one silicon atom adsorbed on a graphene sheet
functional: r2SCAN+rVV10
distance to the closest C atom at the transition state for the easiest surface hop: 2.32 Å
vertical distance above the clean surface's outermost atom at the saddle of the minimum-barrier hop: 2.42 Å
net atomic charge from Bader analysis at the saddle of the easiest hop: 0.17 e
magnitude of the adatom's Hirshfeld spin moment at the transition state of the lowest-barrier hop: 1.41 μ_B